When ordered In0.25Al0.75N in Pm ((001) biaxial strain, ε = +4.5%) is calculated with PBE+D3, the m_h* (harmonic average over directions) is 3.025 m_e.
When CsCl-type AgSc is calculated with optB88-vdW, the B_0 is 83 GPa.
We ran PBEsol on InGaAlN3 in P3m1 and found that its m_h* (harmonic average over directions) is 0.495 m_e, its isotropic shear modulus μ (Hill approximation) is 81.09 GPa, its polycrystalline Young's modulus (Hill) is 209.7 GPa, its C11 is 282.6 GPa and its C12 is 111.5 GPa.
We ran HSE06 on B2NP in Pmm2 and found that its theoretical band gap is 1.05 eV.
We ran PBEsol on NiPt3GeSi3 in Pm (uniaxial strain ε = +1% along [100]) and found that its a-axis length is 5.545 Å, its b-axis length is 3.551 Å, its lattice constant c is 5.890 Å, its mass per unit volume is 11.47 g/cc, its mean nearest-neighbour (NN) spacing is 2.381 Å and its shortest Ge nearest-neighbour distance is 2.384 Å.
When Ca2SrF6 in I4/mmm ((001) biaxial strain, ε = -2%) is calculated with PBE, the relative change in the (001) interplanar spacing is 1.171 %.
We ran CHGNet 0.3.0 (machine-learned potential) on PtCrO2 in C2/m ((010) biaxial strain, ε = +2%) (remark: doubtful) and found that its strain energy per atom is 5.559 meV atom⁻¹ and its direction-averaged in-plane stress σ_ip (positive for tension) is 3.687 GPa.
When face-centered cubic Nb is calculated with PBEsol (remark: doubtful: the cell is unstable against strain in DFT), the C11 is -24.48 GPa, the C12 is 276.6 GPa and the C44 is -70.53 GPa.
When β-SiC ((111) biaxial strain, ε = -1%) is calculated with EDIP (force field), the strain energy per atom is 3.351 meV atom⁻¹ and the direction-averaged in-plane stress σ_ip (positive for tension) is -5.238 GPa.
When CuRu2 in I4/mcm is calculated with PBE (remark: doubtful: it includes the strain energy of another functional's geometry), the ΔH_f is 0.45 eV per atom.
When ThIr2Si2 in P4/nmm (+1.5% biaxial strain in the (001) plane) is calculated with r²SCAN (remark: without LO-TO splitting), the highest-frequency Γ mode without LO–TO splitting is 435 cm^-1.
When IrTaBa2O6 in P4/mmm is calculated with CHGNet 0.3.0 (machine-learned potential), the volume per atom is 14.1 Å3/atom.
When Al4Ga4Ni4Y in I4/mmm is calculated with PBE, the magnetic moment per atom is 0.00 μB per atom.
We ran SevenNet-l3i5 (machine-learned potential) on AlIn2Cu3O6 in P-3m1 (under biaxial strain of +1% in the (10-10) plane, other dimensions fixed) and found that its strain energy per atom is 3.090 meV atom⁻¹ and its direction-averaged in-plane stress σ_ip (positive for tension) is 3.766 GPa.
Experimentally, ZrN (Fm-3m) has a shear modulus of 160 GPa. Experimentally, ZrN (fcc, Fm-3m) has a Young's modulus of 510 GPa. We ran r²SCAN on ZrN in P63/mmc and found that its DOS within ~0.2 eV of E_F is 0.316 states/eV per atom, its isotropic shear modulus μ (Hill approximation) is 125.7 GPa, its polycrystalline Young's modulus (Hill) is 320.8 GPa, its C11 is 428.9 GPa, its C12 is 103.2 GPa and its C13 is 139.7 GPa.
When CuAuNa4P2 in C2/m ((100) biaxial strain, ε = +1.5%) is calculated with PBE, the a-axis length is 6.871 Å, the b-axis length is 8.862 Å, the lattice constant c is 5.589 Å, the mass per unit volume is 4.045 g/cc, the mean nearest-neighbour (NN) spacing is 2.642 Å and the shortest P nearest-neighbour distance is 2.248 Å.